monoclinic CsHSO₄ [P2₁/c]
functional: r2SCAN meta-GGA
mean atoms-in-molecules (AIM) basin volume for Cs: 36.0 Å^3
mean atoms-in-molecules (AIM) basin volume for H: 1.4 Å^3
mean atoms-in-molecules (AIM) basin volume for S: 3.8 Å^3
mean atoms-in-molecules (AIM) basin volume for O: 18.1 Å^3

Na3ScBr6 [P-31c]
functional: r²SCAN+rVV10
mean atoms-in-molecules (AIM) basin volume for Na: 9.6 Å^3
mean atoms-in-molecules (AIM) basin volume for Sc: 10.3 Å^3
mean atoms-in-molecules (AIM) basin volume for Br: 41.2 Å^3